Q: What does DFT-r2SCAN give for MgGa$_6$Al intermetallic (space group P4/mmm, No. 123) (at 2.5 GPa)?
A: The density is 5.797 g cm⁻³ and the volume change is -3.621 %.

When CaZrO3 (perovskite type, Pnma) at ambient pressure is measured, the density is 4.621 g/cm³ (X-ray cell volume). When CaZrO3 (perovskite, Pnma) is measured, a = 4.02 Å (pseudocubic cell, on the paper's own axes).
Task: estimate the DFT-HSE06 result for orthorhombic CaZrO3 (space group Pnma) (at 12 GPa).
Answer: a-axis lattice constant 5.662 angstrom, lattice parameter b 7.831 angstrom, cell length c 5.453 angstrom, density 4.926 g cm⁻³, average nearest-neighbor distance 2.102 angstrom and shortest O–X distance (X in the first shell) 2.060 angstrom

Q: What does DFT-PBEsol give for Ni$_7$Si (nickel silicide) (space group Fm$\bar{3}$m, No. 225) (-1.2% uniaxial strain along [111])?
A: The N(E) within ~0.2 eV of E$_F$ is 1.261 states/eV per atom, the spin polarization P close to the Fermi level is -63.20 %, the maximum atom-resolved spin moment is 0.587 μB, the energy difference ΔE with respect to the unstrained lattice is 1.740 meV/atom and the uniaxial stress σ (positive in tension) is -4.267 GPa.

Task: estimate the HSE12 result for WRu$_2$Zn intermetallic (space group P4/mmm, No. 123).
Answer: calculated energy band gap 0.00 eV

Task: estimate the PET-OMat-S (machine-learned potential) result for V2Fe (space group P-3m1).
Answer: bulk elastic modulus 197 GPa

Q: What does DFT-r2SCAN give for IrSbTe (space group Pmn2$_1$, No. 31)?
A: The Hill shear modulus is 77.23 GPa, the modulus of elasticity (Hill average) is 192.8 GPa, the Poisson's ratio (Hill) is 0.248, the speed of sound (longitudinal, polycrystalline) is 4.681 km/s, the transverse elastic wave velocity in the polycrystal is 2.709 km/s and the θ$_D$ from elastic constants is 313.8 K.

Task: estimate the DFT-r2SCAN result for Al$_8$N$_4$P$_2$SbAs (space group Cm, No. 8).
Answer: atomic volume 15.4 Å^3/atom

Task: estimate the r2SCAN+rVV10 result for GaS (gallium sulfide) (space group R$\bar{3}$m, No. 166).
Answer: reciprocal of the direction-averaged inverse hole effective mass 0.512 mₑ